Compound & Symmetry & Functional & Remark & Highest-frequency Γ mode without LO–TO splitting [1/cm] \\
\hline
GeSbS & C2/m, No. 12 & r2SCAN+rVV10 & has imaginary modes; without LO-TO splitting & 409 \\